zinc selenide (ZnSe), Zn-site Ir (IrZn)
functional: DD-RSH-CAM
nearest-neighbor Ir-Se distance (charge state -1): 2.41 Å
off-center distance of the Ir dopant, charge state -1: 0.38 Å